Calculated properties

compound	space group	functional	remark	result
Mo2AuC	P63/mmc	PET-OMAD-S (machine-learned potential)	without LO-TO splitting	highest-frequency Γ mode without LO–TO splitting 665 cm⁻¹
PtAl4Si	P4/mmm	WC	-	computed bandgap energy 0.00 eV